DFT results

Task: estimate the HSE result for TiPtSe₂Te₂ (P3̄m1) (at a pressure of 4 GPa).
Answer: max. atomic spin moment m_s 0.325 μB

Task: estimate the optB88-vdW result for InC₆ (P6/mmm).
Answer: density of states within about 0.2 eV of the Fermi energy 0.240 states/eV per atom

Task: estimate the B3LYP result for h-BN (P6₃/mmc) (at a pressure of 3 GPa).
Answer: theoretical bandgap energy 4.97 eV
Measurements on BN (hexagonal, P63/mmc) at ambient pressure find a band gap of 5.9 eV.

Q: What does WC give for Sn3Si5 (R3m) (remark: doubtful: it includes the strain energy of another functional's geometry)?
A: The ΔE_f is 0.14 eV/atom.

Q: What does EAM (force field) give for AgMo₃ (Pm3̄m)?
A: The volume is 17.5 A^3/atom.

Q: What does GGA-PBE give for SnO₂ (C2/c)?
A: The Sn-site bond length averaged over the 4 nearest neighbours is 2.015 angstrom.

Q: What does SevenNet-0 (machine-learned potential) give for TaSi4C5 (R3m)?
A: The ΔE_f is -0.22 eV/atom.

Q: What does PET-OMat-S+D3(BJ) (machine-learned potential) give for Mo₃WS₈ (Imm2)?
A: The volume is 17.5 A^3/atom.

Task: estimate the r²SCAN result for ReSTe (P-6m2).
Answer: density of states within about 0.2 eV of the Fermi energy 0.813 states/eV per atom

Task: estimate the PBE+D3 result for rock-salt CaS (Fm3̄m).
Answer: harmonic average of the effective mass of holes over crystal directions 0.495 m0

Q: What does LDA give for KCu₂BN₂ (I4/mmm)?
A: The theoretical lowest direct bandgap is 1.064 eV.

Q: What does r²SCAN give for Ag₃CuNi₂Sn₂ (P4̄m2) (-1.6% equibiaxial strain in (001))?
A: The theoretical bandgap energy is 0.00 eV.